First-principles data

The reaction Si-Si + HCl → Si-Cl + H-Si of one molecule with one Si-Si bond in x = 1.5 composition of a-SiOₓ modeled by Si44O66 (a single Si–Si bond, 2.42 Å, chosen for a low product, whose attacked Si has 2 O and 2 Si nearest neighbours and whose leaving Si has 2 O and 2 Si at angles of 102°, 111° and 117° to it) was studied in PBE0-D3(BJ) on r2SCAN+rVV10 geometries (remark: not checked against measurements; the glass is a bond-switching model), where its energy of the molecule beside the bond before it reacts (relative to the free gas and the empty glass) equals -0.16 eV. Within r2SCAN+rVV10//rev-vdW-DF2, CH3CHCH adsorbed on Al-terminated NiAl(100) (remark: the same calculation in rev-vdW-DF2 missed its lab check) is found to have a formation energy (against CH4(g) and H2(g)) of 2.04 eV. An In atom (with a share of the trapped electrons; neighbours O at 2.12, 2.19, 2.23 and 2.30 Å; nearest metal In at 2.84 Å; 4.78 Å from the defect) at an O vacancy holding one H (charge -1; as H on metal; the missing O was bonded to 4 In; nearest metals In at 2.0 Å, In at 2.2 Å, In at 2.3 Å, In at 2.6 Å and Zn at 3.5 Å) in amorphous In-Zn oxide (In:Zn = 2:1) was studied in r2SCAN (remark: not checked against measurements; a learned potential made the glass; it may ionize in a larger cell; metals trap two of the electrons, and in HSE06 such forms are almost never as stable as charge +1; without the cell's charged background, about 0.2 eV higher per unit of positive charge; with the core hole its sign may differ), where its initial-state In 1s binding-energy shift (relative to its element's mean in the defect-free film) equals 0.23 eV and its initial-state In 1s binding-energy shift (relative to the same atom without the defect) equals 0.32 eV. Within collision-limit rate theory on ωB97M-V//ωB97X-D3(BJ), Ni(CH3O)Cl + CH3OH → Ni(CH3O)2 + HCl (gas-phase protonolysis) (remark: this method missed its lab check on rates; no saddle was found, and the real rate may be far lower) is found to have a log10 of an upper bound on the reaction probability per collision (100 °C, high-pressure limit) of -11.5, a log10 of an upper bound on the reaction probability per collision (200 °C, high-pressure limit) of -9.4, a log10 of an upper bound on the reaction probability per collision (300 °C, high-pressure limit) of -8.1 and a log10 of an upper bound on the reaction probability per collision (400 °C, high-pressure limit) of -7.1. [Ce(H2PO4)2(H2O)6]+ in water (square antiprismatic, doublet, ligand bound by 2 phosphoryl O, protonated at phosphoryl O ×4; ligand, in any protonation state: phosphate) was studied in ωB97M-V/SMD//B3LYP-D4 with 12 explicit outer waters, where its total intrinsic atomic orbital charge on the outer waters equals 0.28 e. A Zn atom (bonded to 3 O; to 4 O without the defect; 3.44 Å from the defect) at interstitial H (charge -1; as H on metal; nearest metals Zn at 1.7 Å, Zn at 1.7 Å, Ga at 2.9 Å, Zn at 3.2 Å and Zn at 3.2 Å) in amorphous Ga-Zn oxide (Ga:Zn = 1:5) was studied in LAK on r2SCAN geometries (remark: such values missed their lab check; a learned potential made the glass; usually not the lowest form at this charge), where its quadrupole coupling C_Q of ⁶⁷Zn equals 48.2 MHz. The band of the wag of NH2 bonded to N (mixed with the antisymmetric Mo-Cl stretch of Cl bonded to Mo; skeletal bend at Mo bonded to three Cl, N and O; one mode per cell) at the reacting site after the step O-MoCl4* + N2H4 → O-MoCl3(NHNH2)* + HCl (earlier: MoCl5 binds at O-H and loses Cl as HCl) on OH-terminated α-cristobalite SiO2(101) with 4.9 single Si-OH groups per nm² (1.6 nm² surface cell) was studied in PBEsol (remark: such values missed their lab check in r2SCAN+rVV10; the product may have lower forms), where its harmonic wavenumber equals 479 cm-1. a single Co adatom on Cu(100) with Ta in a quarter of its top layer was studied in PBEsol (remark: not checked against measurements; the adatom is metastable, as it's lower once it enters or rearranges the surface; it may sink or react before it hops; the adatom is partly embedded, or the surface buckles under it; the added element's arrangement is assumed), where its hopping diffusion barrier in the easiest direction equals 0.748 eV and its barrier for exchange with a surface atom equals 0.788 eV.